Simulation summary

| formula | case | method | remark | result |
|---|---|---|---|---|
| the reaction CH2C* + O* → CHC* + OH* on Ru(0001) | - | rev-vdW-DF2 | - | d_TS(C-H), breaking bond 1.54 Å; d_TS(H-O), forming bond 1.14 Å; imaginary frequency of the transition state (magnitude, rigid slab) 1214 cm⁻¹; q_ads(TS), net Bader charge -1.18 e; ZPE(TS) − ZPE(reactant state) -0.17 eV |
| bond scission of adsorbed CH₂CH that gives C₂H₂* and H* on iridium (211) | - | rev-vdW-DF2 | - | d_TS(C-H), breaking bond 1.47 Å; imaginary frequency of the transition state (magnitude, rigid slab) 769 cm⁻¹; q_ads(TS), net Bader charge -0.28 e; ZPE(TS) − ZPE(reactant state) -0.14 eV |
| reaction Rh(C2H4)2(acac)* + O* → Rh(CH3C(O)CHC(CH2)O)(C2H4)2* + OH* on Rh(211) | acac: acetylacetonate | rev-vdW-DF2 | - | d_TS(C-H), breaking bond 1.41 Å; d_TS(H-O), forming bond 1.26 Å; imaginary frequency of the transition state (magnitude, rigid slab) 1580 cm⁻¹; q_ads(TS), net Bader charge -0.93 e; ZPE(TS) − ZPE(reactant state) -0.14 eV |
| reaction MoH2Cp2* → MoH2(cyclo[CCHCHCHCH])(Cp)* + H* on Mo(110) precovered with 11.4 O per nm² | in-plane cell area 1.75 nm² | rev-vdW-DF2 | the layer has a lower arrangement that the search missed; the barrier may be far too high, as the path may not begin at the reactant's lowest pose; the layer rearranges into a higher form than its reference, and a lower one may exist | d_TS(C-H), breaking bond 1.38 Å; imaginary frequency of the transition state (magnitude, rigid slab) 755 cm⁻¹; q_ads(TS), net Bader charge -0.20 e; ZPE(TS) − ZPE(reactant state) -0.14 eV |